Task: estimate the r2SCAN+rVV10 result for TcCl4 in P2/c, no. 13.
Answer: net magnetization 0.0 μB per atom

Task: estimate the r2SCAN+U result for Li9Fe5O14 in P1.
Answer: maximum local moment m_max 3.70 Bohr magnetons, magnetisation μ0M 0.12 T and E(lowest non-FM order) − E(FM) -145 meV per magnetic atom

Q: What does PBE give for YNiTe in P4/nmm?
A: The net magnetization is 0.0 μB per atom.

Q: What does r²SCAN give for Li4AuAs2 in C2/m, no. 12?
A: The ΔEf is -0.6 eV atom⁻¹.

Q: What does GW (G0W0@r2SCAN) give for ZrTaN3 in Pnma, no. 62 (start: r²SCAN)?
A: The computed energy gap is 1.9 eV.

Q: What does r²SCAN give for Nb3P in I-4?
A: The crystal density is 7.80 g/cm^3, the E_compound − E_competing phases is 28 meV/atom, the crystal binding energy relative to isolated atoms is 6.37 eV atom⁻¹ and the electronic DOS g(EF) is 0.65 per eV per atom.
Experimentally, Nb3P (P42/n) has a density of 7.875 g/cm³ (X-ray).

Task: estimate the r²SCAN result for Rb2NaIrF6 in Fm-3m, no. 225.
Answer: net magnetization 0.0 μB per atom

Q: What does r²SCAN give for Sr2Th3Pa2O13 in R-3m, no. 166?
A: The volume per atom is 15 Å³ per atom.

Task: estimate the r2SCAN+rVV10 result for SrHgCdF6 in P-62c, no. 190.
Answer: net magnetization 0.0 μB per atom

Q: What does PBE give for Ta2RhB2 in P4/mbm, no. 127?
A: The ΔEf is -0.7 eV atom⁻¹.

Q: What does r²SCAN give for Li7Pt2 in P-3m1, no. 164?
A: The volume per atom is 14 Å³ per atom.

Q: What does r²SCAN give for LuCdAl in P-3m1?
A: The net magnetization is 0.0 μB per atom.

Q: What does r²SCAN give for Na2Ni3MnO8 in C2/m?
A: The computed energy gap is 0.3 eV.

Task: estimate the r2SCAN+U result for CsFeTiO4 in R-3m, no. 166.
Answer: volume per atom 22 Å³ per atom

Q: What does r²SCAN give for Y4RhSi3 in C2/m, no. 12?
A: The net magnetization is 0.1 μB per atom.

Task: estimate the r²SCAN result for MnNiP in P4/nmm, no. 129.
Answer: computed energy gap 0.0 eV

Q: What does r²SCAN give for CaEuNH in R-3m, no. 166 (remark: the magnetic order is undecided)?
A: The maximum local moment m_max is 6.60 Bohr magnetons, the magnetisation μ0M is 1.24 T and the E(lowest non-FM order) − E(FM) is 0.0 meV per magnetic atom.

Task: estimate the r²SCAN result for ScFe4Be8 in I4/mmm, no. 139.
Answer: volume per atom 11 Å³ per atom

Task: estimate the r2SCAN+rVV10 result for TiSeI in P21/m.
Answer: net magnetization 0.0 μB per atom

Q: What does r²SCAN give for Mn3Ni8BeAl4 in P4/mmm?
A: The crystal density is 6.73 g/cm^3, the E_compound − E_competing phases is 44 meV/atom, the crystal binding energy relative to isolated atoms is 4.54 eV atom⁻¹ and the electronic DOS g(EF) is 0.55 per eV per atom.

Task: estimate the r²SCAN result for CaPt(CN)2 in P-3m1, no. 164.
Answer: crystal density 6.40 g/cm^3, E_compound − E_competing phases 514 meV/atom, crystal binding energy relative to isolated atoms 5.60 eV atom⁻¹ and electronic DOS g(EF) 0.14 per eV per atom

Q: What does PBE give for Ti2NiCu in Pmmn, no. 59?
A: The ΔEf is -0.2 eV atom⁻¹.

Q: What does r²SCAN give for Cs2AgBaCl6 in Fm-3m, no. 225?
A: The volume per atom is 34 Å³ per atom.

Q: What does HSE06 give for RbO2 in I4/mmm?
A: The computed energy gap is 0.0 eV.